Simulation summary

zinc oxide (ZnO), substitutional vanadium impurity at the Zn site, lowest-energy structure taken separately for each charge; r2SCAN (remark: not checked against measurements); relaxation volume at charge +3, Fermi level at the top of the valence band: 14.8 Å^3; relaxation volume ΔV_rel of the +3 charge state, Fermi energy at the conduction band edge: 19.8 Å^3; rate of change of the formation energy with equibiaxial tensile strain in (001), charge +3, Fermi level at the top of the valence band: -184 meV/%; strain derivative of the defect formation energy under uniaxial tension along [100], charge state +3, Fermi level at the VBM: -48 meV/%
SiH₃SiH* decomposition to SiH₃* and SiH* over the Si-terminated (210) facet of HfSi (lattice parameters ordered b < c < a); harmonic transition-state theory on rev-vdW-DF2 (remark: this method missed its lab check on barriers; an adsorbate has partly split); log10 of the rate constant of the forward reaction in s⁻¹ at 200 °C: 6.6; log10 of the rate constant of the forward reaction in s⁻¹ at 300 °C: 7.7; log10 of the rate constant of the forward reaction in s⁻¹ at 400 °C: 8.4
rhombohedral lanthanum aluminate, Hf_Al–N_O, lowest-energy structure taken separately for each charge; r2SCAN (remark: rough, as the host's stress is far from linear; not checked against measurements); relaxation volume at charge +2, Fermi level at the top of the valence band: 19.1 Å^3; relaxation volume ΔV_rel of the +2 charge state, Fermi energy at the conduction band edge: 17.2 Å^3; rate of change of the formation energy with equibiaxial tensile strain in (001), charge +2, Fermi level at the top of the valence band: -454 meV/%; minimum ∂E_form/∂ε over orientations, uniaxial tension along [100] with lateral relaxation, charge state +2, Fermi level at Ev: -162 meV/%; formation energy change per unit tensile strain under [100] uniaxial stress, highest value over orientations, q = +2, EF at the valence band maximum: -48 meV/%
Zn-Zr codoped zincblende Al₀.₇₅Sc₀.₂₅N with 8.33% and 8.33% of the cations replaced, respectively, zero pressure, one Al₂₈Sc₁₂Zr₄Zn₄N₄₈ SQS; r2SCAN+rVV10 (remark: not checked against measurements); unit-cell edge length a: 4.558 angstrom
hexagonal molybdenum phosphide (MoP) in P6̄m2, WC prototype, fully relaxed shear in the (0001)[21̄1̄0] slip system; r2SCAN; G (small strain): 175 GPa
low quartz (silica), N_O–S_O, defect charge 0, electron spin 1/2, point symmetry ~C1; PBEsol on HSE06 geometries; N↑ − N↓ summed over all N atoms: 0.64 electrons; N↑ − N↓ summed over all O atoms: 0.11 electrons; N↑ − N↓ summed over all S atoms: 0.23 electrons; N↑ − N↓ summed over all Si atoms: 0.03 electrons
clean Al(111), ordered monolayer of the amine C12H27N (R-NH2 → RNH2*, R = dodecyl), 3.63 molecules/nm², 1 per cell; optB88-vdW on rev-vdW-DF2 geometries (remark: not checked against measurements; a thicker slab binds a little more weakly); energy change per molecule on reaction of the gas with the uncoated surface (negative if energy is released): -2.06 eV
gallium phosphide (GaP), Si_Ga–Si_Ga, charge 0, Cs symmetry, atom: the defect's Si with the longer distance to its nearest P, with 4 P and 1 Si as neighbours; r2SCAN (remark: the structure may be metastable in r2SCAN); largest wavenumber from the one-atom partial Hessian (rest of the lattice frozen): 395 1/cm; single-atom vibrational frequency along the axis of intermediate stiffness with all other atoms frozen: 391 1/cm; Einstein wavenumber along the softest principal axis (all other atoms fixed): 195 1/cm
orthorhombic iridium monosilicide (IrSi) in Pnma, Os in solid solution, Δμi ≤ 0 and vacancy E_f ≥ 0 as the only bounds on the rich limits, no limits from other compounds; PBEsol on r2SCAN geometries (remark: the same calculation in r2SCAN missed its lab check; this route is in doubt); Ir-rich equilibrium activation enthalpy of diffusion via V_Ir, with its most stable site as the zero of energy: 4.85 eV; equilibrium activation energy for diffusion by the Ir vacancy mechanism, relative to its most stable site (Si-rich limit): 3.40 eV
ZnInGaO4 in R3m, As on In's site, ordered model, charge +2, no free-carrier scattering, 1e20 defects/cm³; HSE06 (partly with r2SCAN force constants) + T-matrix and Boltzmann transport (remark: the same calculation in r2SCAN missed its lab check on dopants that give free carriers; the defect's scattering is probably a little low; the real, disordered material conducts heat much less well); κph(300 K) along c: 15.4 W/mK
hexagonal La2O3 in P-3m1, Y on La's site next to interstitial O, charge -2, at a 4-fold site of O, C1 symmetry, local vibrational mode: the only one, mostly of atoms other than the defect's O; RPBE at r2SCAN's lattice (remark: its lab check passed, but had no case like this; the structure may be metastable in r2SCAN); mode frequency (harmonic): 578 1/cm
yttrium- and tungsten-doped TiO₂ anatase (2 Y and 1 W in place of titanium in 16 formula units), most favorable arrangement found, P1 symmetry, no external stress, a ≤ b in the ideal anatase frame; r2SCAN+rVV10 (remark: this method missed its lab check; the cell is polar, so this may be a frozen ferroelectric's response); a-axis soft-mode frequency: 246 1/cm; ω_soft (E ∥ b): 246 1/cm; frequency of the c-polarised soft phonon: 304 1/cm; relative weight of the soft mode in the phonon part of the permittivity (E ∥ a): 0.16; soft-mode share of the b-axis lattice permittivity: 0.23; Δε_soft/ε_ion along c: 0.10
aluminum arsenide (AlAs), Te_As–V_Al, lowest-energy structure taken separately for each charge; HSE06 (remark: not checked against measurements); lowest of the three principal elastic dipole components, charge -2, Fermi level pinned to the VBM (positive = lattice dilation): -2.4 eV; intermediate principal double-force moment of the defect (elastic dipole, positive = expansive), charge -2, Fermi level at the top of the valence band: -0.6 eV; P_max(q = -2, EF = E_VBM), largest eigenvalue of the elastic dipole tensor (positive = expansion): -0.6 eV
aluminum nitride (AlN), Ca_Al–Si_Al, charge +1, spin 1/2, about C1 symmetry, nucleus: Al with 4 N at 1.86 to 1.90 Å, 1.9 Å from the atom with the most spin, the lower in isotropic coupling's size of 2 such; r2SCAN on HSE06 geometries; quadrupole coupling constant CQ(²⁷Al): 5.78 MHz; Voronoi spin population of the atom: -0.006 electrons
polar Pca2₁ phase of Hf₀.₅Zr₀.₅O₂ with 12.5 cat.% Ta and N on 6.25% of anion sites, zero pressure, one Hf₁₄Zr₁₄Ta₄O₆₀N₄ SQS; PBEsol; average low-frequency dielectric constant at constant strain: 25.7; static dielectric constant along the long a axis at fixed strain: 22.8; b-axis static k value at fixed strain: 27.7; ε33^S (static, polar axis c): 26.8
aqueous [TiF₅(H₂O)]⁻/[TiF₅(H₂O)]²⁻ couple; ωB97M-V/SMD//B3LYP-D4 with no outer waters and a literature proton hydration energy (remark: this method missed its lab check; the method's mean absolute error on like measurements is 0.49 V); standard reduction potential vs. SHE: -0.91 V
polar orthorhombic (Pca21) ZrO2 with Ba on 3.12% of the cation sites and Mo on 3.12% of the cation sites, stress-free, one quasi-random Zr30BaMoO64 cell, single domain, axis 1 the long one and 3 along the polarization as counted from fluorite; r2SCAN (remark: not checked against measurements); elastic stiffness C44: 75 GPa; elastic stiffness C55: 56 GPa; elastic stiffness C66: 96 GPa
gaseous SiH2Et, name: ethyldihydridosilicon; G0W0@ωB97X-D3(BJ)//ωB97X-D3(BJ) (remark: not checked against measurements); binding energy of occupied level 7, counted from the highest, with levels of like energy grouped: 13.4 eV; binding energy of occupied level 8, counted from the highest, with levels of like energy grouped: 14.7 eV; binding energy of occupied level 9, counted from the highest, with levels of like energy grouped: 15.7 eV; binding energy of occupied level 10, counted from the highest, with levels of like energy grouped: 16.8 eV; binding energy of occupied level 11, counted from the highest, with levels of like energy grouped: 17.4 eV; binding energy of occupied level 12, counted from the highest, with levels of like energy grouped: 20.7 eV
hydroxylated (1̄11) surface of monoclinic HfO₂ with 2.3 terminal and 2.3 bridging OH groups per nm², Sn atom (in C4H13N2OSn; bonded to 2 N and O, and to 2 O of the surface) of the adsorbed product of the step O-Sn(NMe2)3* + H2O → O-Sn(NMe2)2(OH)* + HNMe2 (earlier: Sn(NMe2)4 binds at O-H and loses NMe2 as HNMe2), adsorption density 0.76 nm⁻²; HSE06 ΔSCF on r2SCAN+rVV10 geometries (remark: not checked against measurements; the product may have lower forms); core-level Sn 3d5/2 binding-energy shift relative to Sn bonded to 4 N in gaseous Sn(NMe2)4: 0.21 eV
rearranged NH₂/NH-functionalized a-Si₃N₄ surface, one impact of a neutral 25 eV Cl atom, perpendicular impact, aimed 1.12 Å laterally from a N atom 4.2 Å beneath the top and 0.41 Å from a Si atom 5.2 Å beneath the top, 0 K slab, at the instant of greatest force on the projectile; r2SCAN (remark: not checked against measurements; one trajectory, not a mean; a learned potential made the glass); potential energy V (zero for the slab at rest with the projectile far away): 10.88 eV
V at the Cu(111)/Ru(0001) coincidence interface, most open Cu site, substitutional, solute density 1 per 0.72 nm², matching ratio 13:12 surface cells, θ = 16.1°, Ru strain of -2.7% and -2.7%; r2SCAN (remark: not checked against measurements; an idealized interface, with no sites tried inside the Ru); solute segregation energy, referenced to a substitutional site in bulk Cu (negative values favour segregation): -0.92 eV
amorphous In-Ga-Zn oxide (In:Ga:Zn = 3:1:2), In atom (bonded to 6 O; 3.20 Å from the defect) at an O vacancy holding one H (charge -1; as H on metal; the missing O was bonded to 1 In, 1 Ga and 2 Zn; nearest metals Ga at 2.0 Å, Zn at 2.1 Å, Zn at 2.1 Å, In at 2.5 Å and Ga at 3.3 Å); r2SCAN (remark: not checked against measurements; a learned potential made the glass; it may ionize in a larger cell; metals trap two of the electrons, and in HSE06 such forms are almost never as stable as charge +1; without the cell's charged background, about 0.2 eV higher per unit of positive charge; with the core hole its sign may differ); initial-state contribution to the In 1s binding energy shift from the average over In atoms in the defect-free film: -0.05 eV; change in the atom's initial-state In 1s binding energy on introducing the defect: -0.06 eV
zinc-blende GaAs in F-43m, O on As's site next to a vacancy of Ga, net spin 2 μB at charge 0 and 1 μB at charge -1; DD-r2SCAN; mass-weighted atomic displacement between the relaxed 0 and -1 charge states: 3.80 amu^½ Å; max. atomic displacement, 0/-1: 0.25 angstrom
H₃PO₄-assisted Si-O hydrolysis step in aqueous etching of SiO₂ (modeled by the Si(OH)₃-OSi(OH)₂F cluster), explicit solvation by 3 further H2O, 1 mol dm⁻³ etchant, by an associative mechanism; r2SCAN-D4/SMD//B3LYP-D4 (remark: this method missed its lab check; the change with temperature is unreliable); log10 k (Eyring, per bond, k in s⁻¹, 80 °C, 1 M etchant): 3.1; log10 k (Eyring, per bond, k in s⁻¹, 160 °C, 1 M etchant): 2.7
monoclinic ZrO2 in P21/c, Ru on Zr's site, charge -1, spin 1/2, about C1 symmetry, nucleus: O with 1 Ru at 1.99 Å and 2 Zr at 2.02 to 2.14 Å, 1.99 Å from the atom with the most spin; DD-PBE0 on HSE06 geometries; isotropic hyperfine parameter a for ¹⁷O: -0.36 MHz; A_dip(¹⁷O) (A∥ = A_iso + 2A_dip): -6.46 MHz; quadrupolar coupling constant χ of oxygen-17: -3.32 MHz; Voronoi spin population of the atom: 0.036 electrons
the reaction RhF6* → RhF5* + F* on Si-terminated MnP-type RhSi(011) (axes b < a < c) precovered with 12.6 H per nm², 1.58 nm² cell; RPBE//rev-vdW-DF2; ΔEa,app (covered − clean), with gas-phase reference states: 1.15 eV
Zr substituting for Ni at the Σ5 (310)[001] symmetric tilt grain boundary in CsCl-type NiAl, 1 Zr atom per 0.52 nm² of GB, loaded normal to the GB at 0 K, lateral dimensions fixed, 112-site bicrystal, minimum width 5.7 Å, GB spacing 13 Å, strain relative to the clean bicrystal length, tension positive; RPBE; stress along the loading direction at 16.5% strain: 15.8 GPa
adsorbed CHC on Ir(111) with preadsorbed C at 3.9 atoms/nm², surface cell area 1.03 nm²; rev-vdW-DF2 (remark: the layer rearranges into a higher form than its reference, and a lower one may exist; the search may have missed a lower arrangement of the layer); adsorbate net charge from Bader charge analysis: -0.37 e; adsorption-induced work function shift Δφ: -0.38 eV; largest harmonic frequency of the adsorbed species: 3165 1/cm
unsaturated bond on a Si atom bonded to three other Si atoms, close to the interface of HfO₂ on Si(001), 0.7 Å into the Si from interface 2, the lower (001) face of Si against HfO2, total charge 0, reaction: Si-H + H2O → Si-OH + H2; RPBE + transition-state theory with a kT/h prefactor (remark: one path at one site in one model; an end point may not be fully relaxed; more than one step, with one saddle converged; not checked against measurements); log10(k_forward [s⁻¹]), ZPE included, at 125 °C: 5.8; log10(k_forward [s⁻¹]), ZPE included, at 400 °C: 9.0
AlCl₄* dissociating to AlCl₃* + Cl* on Al/Cu-terminated θ-CuAl₂(101); harmonic transition-state theory on RPBE//rev-vdW-DF2; log10 of the rate constant of the forward reaction in s⁻¹ at 200 °C: 9.2; log10 of the rate constant of the forward reaction in s⁻¹ at 300 °C: 9.7; log10 of the rate constant of the forward reaction in s⁻¹ at 400 °C: 10.1; 300 °C reverse rate constant per site at unit coverages, log10(k/s⁻¹): 5.2
the product complex of the gas-phase ligand exchange NbH3Cl2 + SiH4 → NbH4Cl + SiH3Cl, singlet; ωB97X-D3(BJ); Mayer bond order for the additional inter-reactant H-Si bond: 0.32; net Hirshfeld charge on the first reactant moiety: -0.04 e
MgO bulk in Fm-3m, etch reaction MgO(s) + 2 HCl(g) + NMe3(g) → MgCl2(NMe3)(g) + H2O(g); HSE06-D3(BJ)//r2SCAN+rVV10 (remark: only r2SCAN+rVV10 has a lab check's verdict); overall reaction energy per atom removed: 0.26 eV